First-principles data

* MnGeSi2N5 (#11): r2SCAN meta-GGA theoretical bandgap 2.02 eV
* B2S3 (P1), start: HSE06: GW (G0W0 from HSE06) theoretical bandgap 5.57 eV; vs experiment: B2S3 (phase not stated): band gap = 3.7 eV
* La4Si11As16 (#31), no spin: r2SCAN+rVV10 theoretical bandgap 0.00 eV
* TiNiGe (#62), no spin: r2SCAN meta-GGA theoretical bandgap 0.00 eV
* ζ-V2O5: HSE06 hybrid DFT theoretical bandgap 2.85 eV; vs experiment: V2O5 (Pmmn): band gap = 2.17 eV (n-type, bulk oxide)
* LaZnPO (#129): HSE06 hybrid DFT theoretical bandgap 1.43 eV; vs experiment: band gap = 1.5 eV (approximate)
* Nd2MgSnO6 (#14): r2SCAN meta-GGA (remark: 4f levels left out) theoretical bandgap 4.92 eV
* KNaBaMgI6 (#9): HSE06 hybrid DFT theoretical bandgap 4.44 eV
* 1T-Sc2CCl2 (P-3m1): r2SCAN+rVV10 theoretical bandgap 1.09 eV
* PdS2O7 (#87): HSE06 hybrid DFT theoretical bandgap 2.38 eV
* ZrSe4 (#4): r2SCAN+rVV10 theoretical bandgap 1.08 eV
* BiOF (#146): DD-RSH-CAM with spin-orbit coupling theoretical bandgap 4.62 eV; vs experiment: BiOF (P4/nmm): band gap = 3.4 eV
* B1 YAs: r2SCAN meta-GGA theoretical bandgap 0.00 eV
* TiRu3B2 (Cm): r2SCAN meta-GGA theoretical bandgap 0.00 eV
* Sr4Bi6O19 (#197): HSE06 with spin-orbit coupling theoretical bandgap 1.50 eV
* Ag2MgSiTe4 (#82): HSE06 hybrid DFT theoretical bandgap 1.78 eV
* LaYH4 (#123): HSE06 hybrid DFT theoretical bandgap 0.00 eV
* Ag7Zn7Fe3GaO3F27 (#143): HSE06 hybrid DFT theoretical bandgap 2.85 eV
* Pb3(PO4)2 (#15): r2SCANh theoretical bandgap 4.60 eV
* GeVO4 (P-1): r2SCAN+U theoretical bandgap 1.06 eV
* Zn2Sc2O5 (#58): r2SCAN meta-GGA theoretical bandgap 3.34 eV
* BeTa2O6 (#150): HSE06 hybrid DFT theoretical bandgap 4.98 eV
* TiRu3O6 (P21/c): r2SCAN+U theoretical bandgap 0.00 eV
* ordered Na0.5Li0.5LuN4O12 (#1): HSEsol theoretical bandgap 5.36 eV